Calculations on the Ca1 Cu4 P2(10-2) surface [P2<sub>1</sub>/c, #14] with DFT-r2SCAN yield a surface energy of 0.9 J/m².

Calculations on the Hf2 O1(101) surface [Pnnm, #58] with DFT-r2SCAN yield a surface energy of 2.0 J/m².

With r²SCAN+U, we obtain for the (110) surface of NiIrSbO6 [P42nm] a surface energy of 1.4 J/m².

Calculations on the (101) surface of AgHg2AlSe4 [I-4] with DFT-r2SCAN (remark: may be polar) yield a surface energy of 0.3 J/m².

Calculations on the (310) surface of columbite-type NiV2O6 [Pbcn] with r²SCAN+U yield a surface energy of 0.8 J/m².

Calculations on the N2 Ra3 Sb2 Sr3(10-12) surface [P6<sub>3</sub>/mmc, #194] with r²SCAN+rVV10 yield a surface energy of 0.7 J/m².

Calculations on the Ge1 Hf1(110) surface [Pnma, #62] with DFT-r2SCAN yield a surface energy of 1.5 J/m².

With DFT-r2SCAN, we obtain for a (110) slab of strontium scandate (SrSc<sub>2</sub>O<sub>4</sub>) [Cmcm, #63] a surface energy of 1.1 J/m².

With DFT-r2SCAN, we obtain for the orthorhombic zinc monoantimonide(001) surface [Pbca, #61] a surface energy of 0.4 J/m².

Calculations on the (100) surface of ZrW2 [Fd-3m] with DFT-r2SCAN yield a surface energy of 3.3 J/m².

With DFT-r2SCAN, we obtain for the Mo1 N4 Ti3(100) surface [Pm-3m, #221] a surface energy of 1.3 J/m².

Calculations on the C15 LaMg<sub>2</sub>(311) surface [Fd-3m, #227] with DFT-r2SCAN yield a surface energy of 0.9 J/m².